First-principles data

With HSE06@PBE, we obtain for the (001) face of rutile-type zirconium(IV) oxide (d_slab = 4.9 Å) an ionization energy of 5.90 eV.

With PBE+D3(BJ), we obtain for a sheet of Bi2Sb2Se3Te3 (space group #12) (thickness of 2 layers) a CBM depth below vacuum of 4.63 eV.

Calculations on the (11-20) surface of AgGaNBr (space group R3m) (10.0 Å film) with optB86b-vdW yield a calculated bandgap energy of 0.71 eV.

With r2SCAN+rVV10, we obtain for BiSnSbTe4 (space group #160) (remark: doubtful: it includes the strain energy of another functional's geometry) an enthalpy of formation of -0.23 eV per atom.

With DFT-PBE, we obtain for the (001) surface of Mo2Fe (space group Fmmm) (12.9 Å film) a net spin moment of 0.75 μB/atom.

Calculations on neutral Va_As in VCa3CAs2 (space group #187) (28-atom cell, chemical potentials of the pure elements) with DFT (r2SCAN) (remark: doubtful: it includes the strain energy of another functional's geometry) yield a formation enthalpy of 0.79 eV.

With DFT-PBE, we obtain for YScSi2O7 (space group C2) an a-axis length of 6.750 angstrom, a lattice parameter b of 8.776 angstrom and a lattice parameter c of 4.735 angstrom.

Calculations on the (110) face of B1 lithium chloride (d_slab = 14.3 Å) with DFT-PBE (remark: doubtful: it includes the strain energy of another functional's geometry) yield a surface energy of 0.30 J/m^2.

With DFT-PBE, we obtain for the (100) surface of beta-Ga2O3 (space group C2/m) (11.9 Å film) (remark: doubtful: it includes the strain energy of another functional's geometry) a surface energy of 0.40 J/m^2.

Calculations on Zn2CdSSe2 (space group #156) with Stillinger-Weber (force field) yield a volume of 23.5 Å³ per atom.

With DFT-PBE, we obtain for ordered Si0.5Sn0.5 (space group #156) a density of states N(E) averaged over approximately EF ± 0.2 eV of 0.165 states/eV per atom.

With GFN1-xTB (tight binding), we obtain for neutral O_i in WNbS2Se2 (space group #187) (24 atoms per supercell) a density of states N(E) averaged over approximately EF ± 0.4 eV of 0.574 states/eV per atom.

Calculations on SnGe (space group F-43m) with GFN1-xTB (tight binding) yield a modulus of rigidity (Hill average) of 22.64 GPa, a VRH-averaged elastic modulus E of 60.86 GPa, a second-order elastic constant C11 of 86.52 GPa, a second-order elastic constant C12 of 54.39 GPa, a second-order elastic constant C44 of 28.49 GPa and a Hill-averaged Poisson ratio of 0.344.

Calculations on a sheet of α-plumbous oxide (space group #129) (thickness of 3 layers) with DFT-PBEsol yield an ionization energy of 4.24 eV.

With DFT-PBEsol, we obtain for neutral Vac_Zr (8-fold site) in Zr3GeO8 (space group #121) (24 atoms per supercell) a M_tot per cell of 4 Bohr magnetons and a maximum local spin moment of 0.544 Bohr magnetons.

Calculations on the (11-20) face of AlB2-type Al2Th (d_slab = 8.8 Å) with DFT (r2SCAN) yield a density of states N(E) averaged over approximately EF ± 0.2 eV of 0.760 states/eV per atom.

With DFT (LDA), we obtain for a sheet of B4C2SeS (remark: doubtful) a CBM depth below vacuum of 3.56 eV.

Calculations on a neutral V vacancy in ZrVSi (space group P4/nmm) (24-atom cell, from the pure elements) with DFT-PBE yield a formation enthalpy of 2.90 eV.

With DFT-PBE, we obtain for Na2Li4CdCl8 (sodium lithium cadmium chloride) (space group #139) a ρ of 2.473 g/cm^3, a mean nearest-neighbour (NN) spacing of 2.673 angstrom, an a-axis length of 7.643 angstrom, a lattice parameter c of 10.80 angstrom, an average nearest-neighbor distance around Na (CN = 6) of 2.702 angstrom and an average nearest-neighbor distance around Li (CN = 6) of 2.702 angstrom.

With DFT (LDA), we obtain for the (001) face of Be3Cu intermetallic (space group #12) (d_slab = 6.4 Å) a mean nearest-neighbour (NN) spacing of 2.136 angstrom, a vertical distance between the film's topmost and bottommost nuclei of 5.217 angstrom and a shortest interatomic contact of 2.092 angstrom.

With SevenNet-l3i5 (machine-learned potential), we obtain for Zr3Cu3AuPb2 (space group P-62m) a modulus of rigidity (Hill average) of 20.99 GPa, a VRH-averaged elastic modulus E of 58.52 GPa, a second-order elastic constant C11 of 114.7 GPa, a second-order elastic constant C12 of 83.34 GPa, a second-order elastic constant C13 of 76.26 GPa and a second-order elastic constant C33 of 127.7 GPa.

With DFT (r2SCAN), we obtain for a neutral Hf vacancy in HfO2 (space group Pbca) (24-atom cell) a M_tot per cell of 4 Bohr magnetons and a maximum local spin moment of 0.618 Bohr magnetons.

With DFT-PBE, we obtain for the (100) face of HfSnO4 (hafnium tin oxide) (space group #65) (d_slab = 6.7 Å) a calculated bandgap energy of 1.86 eV.

With HSE06@PBE, we obtain for CsLuS2 (cesium lutetium sulfide) (space group #194) a calculated bandgap energy of 3.08 eV.

With DFT-PBE, we obtain for the (11-20) face of ordered AlP0.5Sb0.5 (space group #160) (d_slab = 16.6 Å) a calculated bandgap energy of 0.52 eV.

With mBJ, we obtain for neutral Vac_As (next to 1 Al and 3 In) in AlIn2PAs2 (space group #156) (24 atoms per supercell) (remark: doubtful: the moment doesn't fit the electron count, so bands are partly filled on this k-mesh) a M_tot per cell of 0.564 Bohr magnetons and a maximum local spin moment of 0.069 Bohr magnetons.

With PBE+D4, we obtain for the (10-10) face of wurtzite cadmium(II) selenide (space group #186) (d_slab = 14.9 Å) a surface energy of 0.40 J/m^2.

With DFT-PBE, we obtain for InYGe2O7 (space group #5) a ρ of 5.011 g/cm^3, a mean nearest-neighbour (NN) spacing of 1.851 angstrom, an a-axis length of 6.926 angstrom, a lattice parameter b of 9.073 angstrom, a lattice parameter c of 4.964 angstrom and a conventional-cell β of 101.6 deg.

With DFT (r2SCAN), we obtain for a sheet of hafnium nitride iodide (HfNI) (space group #166) (thickness of 2 layers) a CBM depth below vacuum of 4.02 eV.

With DFT (LDA), we obtain for Zn_Li (next to 6 Li, 4 Sc and 2 Ta) in Li2ScTa intermetallic (space group #25) (Zn doping level: 25%) an a-axis length of 2.691 angstrom, a lattice parameter b of 4.981 angstrom, a lattice parameter c of 5.094 angstrom, a doped-site bond distance d_avg, averaged over the 12 nearest neighbours of 2.854 angstrom and a volume change per atom of -4.108 %.

Calculations on a sheet of WNbN2Cl2 (space group #8) (thickness of 2 layers) with PBE+D3(BJ) yield a density of states N(E) averaged over approximately EF ± 0.2 eV of 0.302 states/eV per atom.

With WC, we obtain for Zn_Al (next to 1 As, 1 P and 2 Sb) in GaAl5P2As3Sb (space group #8) (Zn doping level: 6.67%) (remark: doubtful) a calculated widest band gap in the vicinity of the Fermi level of 0.632 eV.